Calculated properties

## FeAl3 in No. 136
SevenNet-0 (machine-learned potential) results
E_f: -0.33 eV per atom
measured: FeAl3 (C2/m): formation enthalpy -105 kJ/mol (298 K)

## Sr2RuGa in R3m
GGA-PBEsol results
electronic density of states near the Fermi level (within about 0.4 eV): 0.692 states/eV per atom

## SrCu2AsSb in P4/nmm
OFR2 results
remark: doubtful: it includes the strain energy of another functional's geometry
E_f: -0.53 eV per atom

## Y5Ru4Ni in No. 123
vdW-DF3-opt2 results
electronic density of states near the Fermi level (within about 0.2 eV): 0.573 states/eV per atom

## In3Al4P2As5 in Cm
HSE06 results
E_f: -0.51 eV per atom

## Sr4Ag in Fdd2, (010) surface, 11.3 Å film
r²SCAN results
γ_surf: 0.48 J m-2

## Zr4PtGa in No. 97, (100) facet, 10.0 Å thin film
r²SCAN results
mean nearest-neighbour distance: 2.759 Å
film thickness (nucleus to nucleus): 8.290 Å
shortest interatomic distance: 2.684 Å

## NbSnS2Se2 in P-3m1, neutral Se vacancy, 24-atom cell
r2SCAN+D3(BJ) results
electronic density of states near the Fermi level (within about 0.4 eV): 0.237 states/eV per atom